When Cu3In2 in Fddd is calculated with AM05, the density of states within about 0.2 eV of the Fermi level is 0.318 states/eV per atom.

We ran LDA on ScIn3O6 in R-3 (shear strain of +5.4% between the [11-20] and [0001] directions) and found that its calculated band gap is 1.74 eV.

When CrPdP in P-62m (spins parallel) is calculated with r²SCAN, the net moment is 1.06 μB per atom.

We ran r²SCAN on Ca5BaO6 in C2/m (at the lattice parameters of BaSr5O6) (remark: doubtful) and found that its hole mass (harmonic mean over directions) is 1.000 m_e.